Calculated properties

At the HSE06 hybrid DFT level, one cation vacancy plus one anion vacancy in CsI (CsCl-type) (remark: not checked against measurements) shows a formation energy (far apart and fully charged) of 1.00 eV.
At the r2SCAN meta-GGA level, a neutral O vacancy (on the site with bonds of Hf 2.04, Hf 2.05, Hf 2.14 Å) in HfO2 (monoclinic, charge 0) (remark: this method missed its lab check) shows a formation energy (against half a free O2 molecule) of 6.85 eV.
According to r2SCAN meta-GGA, a neutral missing F atom (v<sub>F</sub>) in CsF (rock-salt, charge state 0, unpaired electrons: 1) (remark: not checked against measurements) has a formation energy (against half a free F2 molecule) of 6.25 eV.
According to RPA+ on r2SCAN's orbitals, a neutral Cl vacancy in KCl (rock-salt, charge 0, unpaired electrons: 1) (remark: this method missed its lab check) has a formation energy (against half a free Cl2 molecule) of 4.95 eV.
At the RPA+ on r2SCAN's orbitals level, a neutral missing O atom (v<sub>O</sub>) in BeO (wurtzite, charge state 0) (remark: this method missed its lab check) shows a formation energy (against half a free O2 molecule) of 7.97 eV.
At the HSE06 hybrid DFT level, one cation vacancy plus one anion vacancy in KF (rock-salt) shows a formation energy (far apart and fully charged) of 2.29 eV.
According to RPA+ on HSE06's orbitals, a neutral missing I atom (v<sub>I</sub>) in KI (rock-salt, charge state 0, unpaired electrons: 1) (remark: this method missed its lab check) has a formation energy (against half a free I2 molecule) of 4.20 eV.
At the r2SCAN meta-GGA level, a neutral O vacancy in ThO2 (fluorite-type, charge 0) (remark: this method missed its lab check) shows a formation energy (against half a free O2 molecule) of 7.20 eV.
At the r2SCAN meta-GGA level, a neutral missing O atom (v<sub>O</sub>) in Sc<sub>2</sub>O<sub>3</sub> (bixbyite, charge state 0) (remark: this method missed its lab check) shows a formation energy (against half a free O2 molecule) of 6.99 eV.
At the r2SCAN meta-GGA level, the Cl Frenkel defect in SrCl<sub>2</sub> (fluorite-type) shows a formation energy (far apart and fully charged) of 2.02 eV.
At the RPA+ on r2SCAN's orbitals level, one cation vacancy plus one anion vacancy in NaCl (rock-salt) shows a formation energy (far apart and fully charged) of 2.33 eV.
At the r2SCAN meta-GGA level, a neutral missing O atom (v<sub>O</sub>) in MgO (rock-salt, charge state 0) (remark: this method missed its lab check) shows a formation energy (against half a free O2 molecule) of 7.40 eV.
According to RPA+ on r2SCAN's orbitals, one cation vacancy plus one anion vacancy in LiH (rock-salt) has a formation energy (far apart and fully charged) of 1.89 eV.
According to RPA+ on r2SCAN's orbitals, one cation vacancy plus one anion vacancy in NaBr (rock-salt) has a formation energy (far apart and fully charged) of 2.09 eV.
According to RPA+ on r2SCAN's orbitals, a neutral missing O atom (v<sub>O</sub>) (on the site with bonds of Ga 1.87, Ga 2.01, Ga 2.08, Ga 2.08 Å) in Ga<sub>2</sub>O<sub>3</sub> (β-phase, charge state 0) (remark: this method missed its lab check) has a formation energy (against half a free O2 molecule) of 5.37 eV.
According to r2SCAN meta-GGA, one cation vacancy plus one anion vacancy in KH (rock-salt) has a formation energy (far apart and fully charged) of 1.90 eV.
According to RPA+ on r2SCAN's orbitals, one cation vacancy plus one anion vacancy in CsBr (CsCl-type) (remark: not checked against measurements) has a formation energy (far apart and fully charged) of 1.49 eV.
According to HSE06 hybrid DFT, a neutral missing O atom (v<sub>O</sub>) in BaO (rock-salt, charge state 0) (remark: this method missed its lab check) has a formation energy (against half a free O2 molecule) of 6.09 eV.
At the RPA+ on HSE06's orbitals level, a neutral missing O atom (v<sub>O</sub>) (on the site with bonds of Hf 2.04, Hf 2.14, Zr 2.17 Å) in ordered Hf<sub>0.5</sub>Zr<sub>0.5</sub>O<sub>2</sub> (ordered ferroelectric, charge state 0) (remark: this method missed its lab check) shows a formation energy (against half a free O2 molecule) of 6.82 eV.
According to r2SCAN meta-GGA, a neutral missing I atom (v<sub>I</sub>) in LiI (rock-salt, charge state 0, unpaired electrons: 1) (remark: this method missed its lab check) has a formation energy (against half a free I2 molecule) of 3.99 eV.
At the RPA+ on HSE06's orbitals level, a neutral missing O atom (v<sub>O</sub>) in SnO<sub>2</sub> (rutile, charge state 0) (remark: this method missed its lab check) shows a formation energy (against half a free O2 molecule) of 4.78 eV.
At the HSE06 hybrid DFT level, one cation vacancy plus one anion vacancy in LiF (rock-salt) shows a formation energy (far apart and fully charged) of 2.10 eV.
According to CCSD(T) embedded in RPA+, a neutral O vacancy in LiTaO3 (rhombohedral, charge 0) (remark: this method missed its lab check) has a formation energy (against half a free O2 molecule) of 7.10 eV.
According to RPA+ on r2SCAN's orbitals, the F Frenkel defect in BaF<sub>2</sub> (fluorite-type) has a formation energy (far apart and fully charged) of 1.89 eV.